DFT (PBEsol) gives MnGe4S2Se3 (R3m) (remark: not the ground state; without LO-TO splitting) a top zone-centre optical mode of 246 cm^-1. PET-MAD-S 1.6 (machine-learned potential) predicts that Cd5S3Te2 (I-4m2) has a lowest zone-center optical phonon frequency (negative if imaginary) of 30.03 cm^-1, an average κ_L at 300 K of 3.587 W/(m·K), a phonon thermal conductivity perpendicular to the c-axis at 300 K of 4.134 W/(m·K) and a κ_l,avg (300 K, no isotope scattering) of 3.646 W/(m·K).